Computed values

We ran HSE on the Ga_Sc defect in bixbyite scandium sesquioxide (8a site, CN = 6 (O), d_avg = 2.12 Å) (remark: a lower state may be missing; the host's gap may be too narrow) and found that its transition level above valence band (0/-2) is 5.34 eV and its transition level below conduction band (0/-2) is 0.39 eV.

When La-Ta co-doped m-HfO₂ (P21/c), 12.5 cat% La and 12.5 cat% Ta (zero stress, one Hf₂₄La₄Ta₄O₆₄ special quasirandom structure (SQS)) is calculated with r2SCAN+rVV10, the effective coordination number of O is 3.2 and the mean bond length of O is 2.132 Å.

When one Ca atom on free-standing pristine monolayer 1T-SnS2 is calculated with rev-vdW-DF2 on r2SCAN+rVV10 geometries (remark: the same calculation in r2SCAN+rVV10 missed its lab check), the binding energy (at its deepest site, against the free atom, positive if bound) is 4.82 eV and the energy relative to the free atom (at the transition state for passing through) is -2.04 eV.

When cleavage of bromine from surface-bound SiHBr₃, with SiHBr₂ and Br both staying adsorbed, on tetragonal WSi₂(112) terminated by silicon is calculated with rev-vdW-DF2 (remark: not checked against measurements), the reaction energy (each species adsorbed separately) is -1.50 eV.

When W on Hf's site next to a vacancy of O in monoclinic HfO2 (space group P21/c) (in its lowest form at each charge) is calculated with HSE (remark: the supercell may bias an open shell's anisotropy; its two charges lie on unlike sites or axes; not checked against measurements), the transition level above the valence band top at a hydrostatic volume change of -1.5% (0/-1) is 4.729 eV, the transition level above the valence band top at a hydrostatic volume change of +1.5% (0/-1) is 4.578 eV, the transition level above the valence band top at -2% biaxial strain in the (001) plane (0/-1) is 4.838 eV, the transition level above the valence band top at +2% biaxial strain in the (001) plane (0/-1) is 4.546 eV, the transition level above the valence band top at -1% strain under uniaxial stress along [100] (0/-1) is 4.720 eV and the transition level above the valence band top at +1% strain under uniaxial stress along [100] (0/-1) is 4.571 eV.

We ran optB88-vdW//r2SCAN+rVV10 on the reaction MoCp2H2 → MoH(C5H5)2* + H* (MoCp2H2 = bis(cyclopentadienyl)dihydridomolybdenum) at a full inhibitor layer of (dimethylamino)trimethylsilane (bound by SiMe3(NMe2) → SiC5H14N* + ½ H2; 2.0 per nm²) on bare W(110) (1.48 nm² cell) (remark: not checked against measurements; the inhibitors move aside, over an unknown barrier) and found that its reaction energy (from the separated reactants to the adsorbed products) is -0.65 eV.

We ran CCSD(T)//PBE0-D3(BJ) on the gas-phase reaction AuMe3(PMe3) + HF → AuMe2F(PMe3) + CH4 (remark: not checked against measurements) and found that its reaction enthalpy at 298 K is -54.1 kJ/mol.

We ran r2SCAN+rVV10 on the reaction Zr-O + H2 → Zr-H + H-O of one molecule with one Zr-O bond in glassy ZrO₂ (average of 3 typical bonds) (remark: this method missed its lab check on reaction energies; a learned potential made the glass; the search is unsure in glasses with a metal; at some sites the attacked bond doesn't fully break) and found that its reaction energy (from the free gas and the empty glass, negative if favourable) is 1.45 eV.

When a surface O atom (bonded to La, and to Mo of the adsorbate; 1.8 Å above the adsorbate-free surface's top heavy atom) beside the adsorbed product of the step MoO2Cl2 → MoO2Cl* + Cl* on bare hexagonal La2O3(0001) (coverage 0.83 per nm²) is calculated with r2SCAN+rVV10 (remark: the product may have lower forms), the bond length O-La is 2.44 Å and the bond length O-Mo (to the adsorbate) is 1.76 Å.

When atomic Mn on single-layer graphene (isolated adatom) (no chemical reaction with the support) is calculated with r2SCAN+rVV10 (remark: this method missed its lab check), the binding energy against the free atom (positive if bound) is 0.41 eV.

When [PdCl₂(H₂O)₂]⁰(aq) (four-coordinate square planar, total spin 0) is calculated with B3LYP-D4/C-PCM with no outer waters, the bond length from Pd to Cl is 2.290 Å and the bond length from Pd to water is 2.114 Å.

When a C atom (in C8H14HfNO; bonded to H, 2 C and Hf; one of 5 alike) of the adsorbed product of the step O-Hf(C5H5)(NMe2)2* + MeOH → O-Hf(C5H5)(NMe2)(OMe)* + HNMe2 (earlier: HfCp(NMe2)3 binds at O-H and loses NMe2 as HNMe2) on α-cristobalite SiO2(101) with 4.9 single silanols per nm² (coverage 0.61 per nm²) is calculated with HSE06 ΔSCF on r2SCAN+rVV10 geometries (remark: its lab check passed, but had no case like this; the product may have lower forms), the core-level C 1s binding energy (from the vacuum level of the adsorbate-free surface, calibrated to one measured line) is 290.35 eV.

We ran rev-vdW-DF2 on a 2-atom Ru cluster on Si(111), with one CH3 on each top Si atom (lowest form found, unreacted with the surface) (remark: the same calculation in r2SCAN+rVV10 missed its lab check; may include a change of the surface itself; a much lower form may have been missed; rests on an intact structure that is metastable against reacting with the surface) and found that its energy per atom relative to the bulk metal is 5.00 eV and its binding energy per atom against free atoms (positive if bound) is 2.16 eV.

When rocksalt-structured AlN with 16.7% of its cation sites taken by Mg and 8.33% by Ta (zero stress, one Al₃₆Mg₈Ta₄N₄₈ special quasirandom structure (SQS)) is calculated with r²SCAN (remark: not checked against measurements), the lattice constant a is 4.133 Å.

We ran HSE06 on r2SCAN geometries on a Ga atom (bonded to 4 O; 2.74 Å from the defect) at interstitial H (charge -1; as H on metal; nearest metals In at 1.8 Å, Ga at 2.7 Å, In at 2.8 Å, Ga at 2.9 Å and Ga at 3.1 Å) in amorphous InGaO_x (In/Ga = 1/1) (remark: such values missed their lab check; a learned potential made the glass; usually not the lowest form at this charge) and found that its quadrupole coupling C_Q of ⁷¹Ga is -18.3 MHz.

When the aqueous-phase ligand exchange [Co(H₂O)₆]²⁺ + CN⁻ → [Co(CN)(H₂O)₅]⁺ + H₂O (ligand, in any protonation state: cyanide) is calculated with ωB97M-V/SMD//B3LYP-D4 with no outer waters (remark: this method missed its lab check; the method's mean absolute error on like measurements is 8.1 log units), the log10 of the binding constant at 25 °C is 10.2 and the standard Gibbs energy of reaction at 25 °C is -58.0 kJ/mol.

We ran HSE06 on r2SCAN+rVV10 geometries on wurtzite-structure AlN containing 4.17 at.% beryllium and 4.17 at.% hafnium relative to total cations (σ = 0, Al₄₄Be₂Hf₂N₄₈ SQS (one configuration), lowest path found for P reversal of 48 f.u., no constraint on the path) (remark: not checked against measurements) and found that its switching barrier is 80.2 meV per formula unit.

We ran r²SCAN on an In atom (bonded to 6 O; to 5 O without the defect; 3.76 Å from the defect) at interstitial H (charge -1; as a hydroxyl; nearest metals In at 2.6 Å, In at 2.6 Å, In at 2.8 Å, In at 2.9 Å and In at 3.0 Å) in amorphous InGaZnO_x (In/Ga/Zn molar ratio 10/1/1) (remark: such values missed their lab check, which had only other elements; a learned potential made the glass; it may ionize in a larger cell; metals trap two of the electrons, and in HSE06 such forms are almost never as stable as charge +1; includes a lasting rearrangement of the glass) and found that its quadrupole coupling C_Q of ¹¹⁵In is 109 MHz and its field-gradient asymmetry η is 0.71.

We ran r2SCAN+rVV10//rev-vdW-DF2 on cyclo-CH(O)CHCHCHCHCH_ads at the Mo(110) surface (remark: the same calculation in rev-vdW-DF2 missed its lab check) and found that its formation energy (against H2O(g), CH4(g) and H2(g)) is 4.50 eV.

We ran ωB97M-V/SMD//B3LYP-D4 with no outer waters on aqueous [Cu(C6H4N3)(H2O)] (linear, singlet, ligand bound by 1 ring N; ligand, in any protonation state: benzotriazole) and found that its intrinsic atomic orbital charge on Cu is 0.70 e, its intrinsic atomic orbital charge on the benzotriazole ligand is -0.81 e, its intrinsic atomic orbital charge on the water ligand is 0.11 e and its intrinsic atomic orbital charge on the most positive H is 0.447 e.

When an In atom (neighbours O at 2.05, 2.14, 2.15, 2.17 and 2.19 Å; nearest metal In at 3.25 Å; 5.21 Å from the defect) at an O vacancy holding one H (charge 0; as H on metal; the missing O was bonded to 3 In and 1 Ga; nearest metals In at 2.1 Å, In at 2.4 Å, Ga at 2.6 Å, In at 3.0 Å and In at 3.0 Å) in amorphous In-Ga-Zn oxide (In:Ga:Zn = 4:1:1) is calculated with LAK on r2SCAN geometries (remark: a learned potential made the glass; this form is never the stable one in HSE06), the net s spin on the atom (in its PAW sphere) is 0.002 electrons, the net p spin on the atom (in its PAW sphere) is 0.002 electrons and the net d spin on the atom (in its PAW sphere) is 0.001 electrons.

When antipolar orthorhombic (Pbca) Hf0.5Zr0.5O2 with Sr on 9.38% of the cation sites and compensating vacancies on 4.69% of the O sites (stress-free, one quasi-random Zr15Hf14Sr3O61 cell) is calculated with GGA-PBEsol (remark: not checked against measurements), the energy relative to the polar Pca21 phase is -25.7 meV per formula unit.

We ran r2SCAN with half a core hole on an O atom (of a hydroxyl; neighbours Ga at 2.15 Å (which has 5 O), In at 2.16 Å (5 O); H at 0.967 Å; 0.97 Å from the defect) at interstitial H (charge +1; as a hydroxyl; nearest metals Ga at 2.6 Å, In at 2.6 Å, In at 2.6 Å, In at 3.0 Å and Zn at 3.2 Å) in amorphous InGaZnO_x (In/Ga/Zn molar ratio 3/1/1) (remark: such values missed their lab check; a learned potential made the glass) and found that its shift of the onset of the O K-edge absorption (relative to the same atom without the defect) is 1.83 eV and its shift of the centroid of the O K-edge absorption (relative to the same atom without the defect) is 1.14 eV.

When a pair of neutral Al and Y atoms in vacuum (lowest electronic state found, interaction energy divided by the bare nuclear Coulomb repulsion) is calculated with scalar-relativistic r2SCAN (remark: not checked against measurements), the screening function (0.5 Å apart) is 0.0714, the screening function (0.6 Å apart) is 0.0480, the screening function (0.7 Å apart) is 0.0337, the screening function (0.8 Å apart) is 0.0250, the screening function (0.9 Å apart) is 0.0191 and the screening function (1 Å apart) is 0.0146.